Calculated properties

DFT-PBE gives NaLaPd10 (space group P6/mmm) an average DOS within approximately ±0.4 eV of the Fermi level of 0.894 states/eV per atom.
DFT-PBEsol gives InB₂Sb₃ (space group P3m1) an average DOS within approximately ±0.4 eV of the Fermi level of 0.374 states/eV per atom.
DFT-PBE predicts that Nb₈Ni₂AlSi (niobium nickel aluminum silicide) (space group P422) has an average DOS within approximately ±0.4 eV of the Fermi level of 0.873 states/eV per atom.
r²SCAN+rVV10 gives Ge₂InSbTe₅ (space group P3̄m1) (ordering with P3̄m1 symmetry, 33% of pairs unlike) an average DOS within approximately ±0.4 eV of the Fermi level of 0.299 states/eV per atom.
DFT (LDA) predicts that Ta₄OSe₇ (space group P3m1) (remark: doubtful) has an average DOS within approximately ±0.4 eV of the Fermi level of 0.651 states/eV per atom.
DFT-PBEsol predicts that MnSb₄ (manganese antimonide) (space group C2/m) has an average DOS within approximately ±0.4 eV of the Fermi level of 0.619 states/eV per atom, a spin polarization ratio near the Fermi energy of -29.84 % and a largest single-site spin moment (m_max) of 2.265 Bohr magnetons.
revPBE gives La₃FeAl₂O₉ (lanthanum iron aluminum oxide) (space group P4/mmm) (12 GPa) an average DOS within approximately ±0.4 eV of the Fermi level of 0.173 states/eV per atom and a spin polarization ratio near the Fermi energy of -61.22 %.
DFT-r2SCAN predicts that AuInSnO₄ (gold indium tin oxide) (space group Pmc2₁) (remark: doubtful) has an average DOS within approximately ±0.4 eV of the Fermi level of 0.044 states/eV per atom.
DFT-r2SCAN predicts that WTeReSe₉ (space group P3m1) has an average DOS within approximately ±0.4 eV of the Fermi level of 0.422 states/eV per atom.
LDA+U predicts that Fe₃N₄ (iron nitride) (space group Fd3̄m) has an average DOS within approximately ±0.4 eV of the Fermi level of 0.329 states/eV per atom, a spin polarization ratio near the Fermi energy of -51.97 % and a largest single-site spin moment (m_max) of 3.192 Bohr magnetons.
DFT (LDA) gives orthorhombic FeSe (space group Cmme) (-1.5% biaxial strain in the (001) plane) an average DOS within approximately ±0.4 eV of the Fermi level of 0.731 states/eV per atom and a largest single-site spin moment (m_max) of 1.508 Bohr magnetons.
DFT-PBE gives Ga₄Al₂N₅P (space group P3m1) ((0001) in-plane biaxial strain of -1.2%) an average DOS within approximately ±0.4 eV of the Fermi level of 0.067 states/eV per atom, an energy difference ΔE with respect to the unstrained lattice of 3.954 meV per atom and an average in-plane stress (tensile positive) of -4.115 GPa.
MS2 predicts that Ru₈N₅ (ruthenium nitride) (space group P4/mmm) (at the lattice parameters of Ta₈N₅) has an average DOS within approximately ±0.4 eV of the Fermi level of 1.088 states/eV per atom, a spin polarization ratio near the Fermi energy of -15.47 % and a largest single-site spin moment (m_max) of 0.908 Bohr magnetons.
LAK gives HfTa₃O₈ (hafnium tantalum oxide) (space group C2/m) an average DOS within approximately ±0.4 eV of the Fermi level of 0.393 states/eV per atom.
DFT-r2SCAN gives intermetallic TlCd (space group Pmma) (at the lattice parameters of MgCd) an average DOS within approximately ±0.4 eV of the Fermi level of 0.328 states/eV per atom.
r²SCAN+rVV10 predicts that Hf3Mo3CN5 (space group P2/m) has an average DOS within approximately ±0.4 eV of the Fermi level of 0.370 states/eV per atom.
WC gives intermetallic Ti₃NbCo₁₂ (space group Cmmm) (10 GPa) an average DOS within approximately ±0.4 eV of the Fermi level of 1.130 states/eV per atom.
DFT (LDA) gives ordered Ti₃Al₀.₅In₀.₅C (space group Pmma) an average DOS within approximately ±0.4 eV of the Fermi level of 0.680 states/eV per atom.
DFT-r2SCAN gives Si₂CGe (space group Cm) (under uniaxial strain of +2% in the [100] direction) an average DOS within approximately ±0.4 eV of the Fermi level of 0.177 states/eV per atom, an energy difference ΔE with respect to the unstrained lattice of 3.579 meV per atom and a uniaxial stress (+ tensile, − compressive) of 3.976 GPa.
DFT-PBE predicts that Ir11Ni (space group P-6m2) (+2.4% uniaxial strain along [1-100], other dimensions held) has an average DOS within approximately ±0.4 eV of the Fermi level of 1.364 states/eV per atom and a uniaxial stress (+ tensile, − compressive) of 12.57 GPa.
DFT-PBE predicts that normal spinel Fe₂TiO₄ has an average DOS within approximately ±0.4 eV of the Fermi level of 0.468 states/eV per atom, a spin polarization ratio near the Fermi energy of -99.82 % and a largest single-site spin moment (m_max) of 3.376 Bohr magnetons. Experiment gives Fe2TiO4 (phase not stated) an ordered moment of 4.2 μB (for Fe, 4.2 K).
DFT-r2SCAN gives MoCr₃O₈ (molybdenum chromium oxide) (space group Cmmm) (6 GPa) an average DOS within approximately ±0.4 eV of the Fermi level of 0.252 states/eV per atom, a spin polarization ratio near the Fermi energy of 92.81 % and a largest single-site spin moment (m_max) of 2.605 Bohr magnetons.
DFT-PBEsol predicts that intermetallic Fe₁₃Mn₃ (space group P4/mmm) has an average DOS within approximately ±0.4 eV of the Fermi level of 1.121 states/eV per atom, a spin polarization ratio near the Fermi energy of 42.28 % and a largest single-site spin moment (m_max) of 2.224 Bohr magnetons.
DFT-PBEsol predicts that HfTaNb₄N₆ (hafnium tantalum niobium nitride) (space group Pm) (under uniaxial strain of -1.2% in the [010] direction) (remark: doubtful: it relaxed to a cell whose proportions differ from the given one's by over 8%) has an average DOS within approximately ±0.4 eV of the Fermi level of 0.278 states/eV per atom, an energy difference ΔE with respect to the unstrained lattice of 2.606 meV per atom and a uniaxial stress (+ tensile, − compressive) of -6.694 GPa.
DFT-PBE predicts that intermetallic Sc₂Fe₃Ga (space group P6₃/mmc) has an average DOS within approximately ±0.4 eV of the Fermi level of 0.922 states/eV per atom, a spin polarization ratio near the Fermi energy of -21.61 % and a largest single-site spin moment (m_max) of 1.631 Bohr magnetons.
DFT-PBEsol gives Pu2C3-type La₂C₃ (under uniaxial strain of -1.5% in the [111] direction) (remark: doubtful: the cells may differ in a second way, such as a distortion that only some of them made, so their differences needn't come from the stated change) an average DOS within approximately ±0.4 eV of the Fermi level of 0.480 states/eV per atom.
optB88-vdW gives TiMoN₂ (titanium molybdenum nitride) (space group P6̄) ((0001) in-plane biaxial strain of +4.5%) an average DOS within approximately ±0.4 eV of the Fermi level of 0.219 states/eV per atom.
DFT-PBEsol gives Nb₃AlC₂ (niobium aluminum carbide) (space group P6₃/mmc) an average DOS within approximately ±0.4 eV of the Fermi level of 0.286 states/eV per atom, an isotropic shear modulus μ (Hill approximation) of 146.3 GPa, a Young's modulus E in the Hill approximation of 357.4 GPa, a single-crystal elastic constant C11 of 408.8 GPa, a single-crystal elastic constant C12 of 110.1 GPa and a single-crystal elastic constant C13 of 133.8 GPa.
DFT-r2SCAN predicts that orthorhombic MoGe₂ (under uniaxial strain of +2.4% in the [100] direction) has an average DOS within approximately ±0.4 eV of the Fermi level of 0.135 states/eV per atom.
DFT (LDA) gives KCoF₃ (potassium cobalt fluoride) (space group P4/mmm) (under uniaxial strain of +1.6% in the [110] direction) (remark: doubtful) an average DOS within approximately ±0.4 eV of the Fermi level of 0.695 states/eV per atom.
DFT-PBEsol predicts that ordered Sn₀.₅Si₁.₅GeC (space group P3m1) ((0001) in-plane biaxial strain of +2%) has an average DOS within approximately ±0.4 eV of the Fermi level of 0.120 states/eV per atom.
WC gives In (space group R3̄m) (remark: doubtful) an average DOS within approximately ±0.4 eV of the Fermi level of 0.415 states/eV per atom.